Simulation summary

With HSE06, we obtain for AuGaSeTe (#9) (remark: doubtful: it relaxed to a cell whose proportions differ from the given one's by over 8%) a conduction-band effective mass of 0.12 mₑ.
Calculations on Be<sub>2</sub>O<sub>4</sub>Pd (#65) with r²SCAN yield a conduction-band effective mass of 0.65 mₑ.
Calculations on Br<sub>4</sub>Cl<sub>2</sub>TeTl<sub>2</sub> (#87) with vdW-DF-C09 yield a conduction-band effective mass of 0.47 mₑ.
With r²SCAN, we obtain for Mg2Zn2CdO5 (Cm) a conduction-band effective mass of 0.26 mₑ.
Calculations on BiGaIn<sub>2</sub>S<sub>6</sub> (#8) with optB88-vdW yield a conduction-band effective mass of 0.66 mₑ.
With TASK, we obtain for O<sub>2</sub>PSY (#156) (remark: doubtful) a conduction-band effective mass of 1.11 mₑ.
Calculations on Ag<sub>3</sub>BrCl<sub>3</sub>Na (#123) with PBEsol yield a conduction-band effective mass of 0.25 mₑ.
Calculations on Al<sub>5</sub>CuO<sub>8</sub> (#216) with LDA yield a conduction-band effective mass of 0.38 mₑ.
Calculations on Cl<sub>6</sub>CsNa<sub>2</sub>Y (#146) with PBEsol (remark: doubtful) yield a conduction-band effective mass of 0.82 mₑ.
With PBEsol, we obtain for AsGaHRb (#156) a conduction-band effective mass of 0.08 mₑ.
Calculations on Ag<sub>2</sub>AsNaSe<sub>4</sub> (#82) with r²SCAN yield a conduction-band effective mass of 0.14 mₑ.
With r²SCAN, we obtain for AgAsN<sub>2</sub> (#122) a conduction-band effective mass of 0.20 mₑ.